crystal; case; theory; remark; a_iso(¹¹⁵In) [MHz]; principal ¹¹⁵In hyperfine coupling constant of least magnitude [MHz]; principal hyperfine parameter Aii of ¹¹⁵In (second largest in magnitude) [MHz]; ¹¹⁵In hyperfine coupling tensor principal component (largest in magnitude) [MHz]
reduced-density amorphous InGaZnO4 (ρ = 4.75 g cm⁻³); "In atom (neighbours O at 2.11, 2.11, 2.12 and 2.13 Å; H at 1.89 Å; nearest metal Zn at 3.09 Å; 1.89 Å from the defect) at an O vacancy holding one H (charge 0; as H on metal; the missing O was bonded to 2 In and 1 Ga; nearest metals Ga at 1.7 Å, In at 1.9 Å, Ga at 3.3 Å, In at 3.4 Å and Zn at 3.7 Å)"; HSE06 on r2SCAN geometries; "not checked against measurements; a learned potential made the glass; this method's Ga and In couplings were 30 to 70% too small in two measured radicals; the isotropic part lacks core polarization; this form is never the stable one in HSE06"; 100; 96.0; 96.0; 109